DFT results

PBE+D3(BJ) gives SeZn [P4/nmm] a lowest zone-center optical phonon frequency (negative if imaginary) of 82.91 cm-1 and an average electronic part of the relative permittivity of 7.686. In experiments on SeZn (F-43m), the electronic permittivity is 5.7.

SevenNet-0 (machine-learned potential) gives CoMoNiSi₆ [P3m1] a lowest zone-center optical phonon frequency (negative if imaginary) of 83.16 cm-1.

rev-vdW-DF2 predicts that hexagonal diamond Sn [P63/mmc] has a lowest zone-center optical phonon frequency (negative if imaginary) of 24.53 cm-1.

DFT (r2SCAN) predicts that calcite-type AlBO₃ has a lowest zone-center optical phonon frequency (negative if imaginary) of 322.2 cm-1.

MACE-MPA-0 (machine-learned potential) predicts that Ti2CO2 [I-4m2] (at 4 GPa) (remark: doubtful: it relaxed to a cell whose proportions differ from the given one's by over 8%) has a lowest zone-center optical phonon frequency (negative if imaginary) of 163.6 cm-1.

PBE+D3(BJ) predicts that PtS₄Zr [P2/m] ((100) biaxial strain, ε = -0.8%) has a lowest zone-center optical phonon frequency (negative if imaginary) of -119.0 cm-1.

DFT (LDA) gives Si₂Sn [I4̄m2] ((110) biaxial strain, ε = +1.6%) a lowest zone-center optical phonon frequency (negative if imaginary) of 69.36 cm-1.

DFT (LDA) predicts that LaO₃Y [P3̄m1] has a lowest zone-center optical phonon frequency (negative if imaginary) of 75.22 cm-1, an average electronic part of the relative permittivity of 4.756, a directionally averaged long-wavelength refractive index of 2.181 and a refractive index difference n_e − n_o of -0.015.